1. Y-Sc-Al-Pb compound YSc3Al4Pb4 [#8]: DFT (r2SCAN) mean Pb-site bond distance (CN = 9) 3.053 Å